First-principles data

crystal  system  functional  remark  length of the new O-Zr bond in the product [Å]
amorphous ZrF4  ligand transfer F* + Hhfac → hfac* + HF, which hands hfac to a top Zr atom (originally bonded to 6 F), 1.39 nm² cell  r²SCAN+rVV10  one site of one small amorphous model; other bonds change too  2.13